## TlSe-type InGaSe₂
r2SCAN+rVV10 results
density: 5.62 g/cm3
formation energy ΔEcp relative to the most competing phases: 86 meV per atom
crystal binding energy relative to isolated atoms: 3.35 eV per atom
electronic density of states at the Fermi level N(EF): 0.03 per eV per atom

## tetragonal RbLiSe (space group P4/nmm, No. 129)
r²SCAN results
density: 3.57 g/cm3
formation energy ΔEcp relative to the most competing phases: -39 meV per atom
crystal binding energy relative to isolated atoms: 3.00 eV per atom

## NaHg2TiF6 (space group C2)
r2SCAN+U results
density: 5.44 g/cm3
formation energy ΔEcp relative to the most competing phases: 14 meV per atom
electronic density of states at the Fermi level N(EF): 0.04 per eV per atom

## ScOBr (space group Pmmn)
r2SCAN+rVV10 results
density: 3.87 g/cm3
formation energy ΔEcp relative to the most competing phases: -35 meV per atom
crystal binding energy relative to isolated atoms: 5.93 eV per atom

## Th2Pd2Sn (space group P4/mbm)
GGA-PBEsol results
density: 11.39 g/cm3
electronic density of states at the Fermi level N(EF): 0.50 per eV per atom

## monoclinic Ac₂NiMnO₆ (space group C2/m, No. 12)
r2SCAN+U results
density: 9.07 g/cm3
formation energy ΔEcp relative to the most competing phases: -48 meV per atom

## orthorhombic CaBiO₂I (space group Cmcm, No. 63)
r2SCAN+rVV10 results
density: 6.39 g/cm3
formation energy ΔEcp relative to the most competing phases: -73 meV per atom
crystal binding energy relative to isolated atoms: 4.43 eV per atom

## SrPt2ZnIn2 (space group P6/mmm), no spin
r²SCAN results
density: 10.19 g/cm3
crystal binding energy relative to isolated atoms: 3.92 eV per atom
electronic density of states at the Fermi level N(EF): 0.30 per eV per atom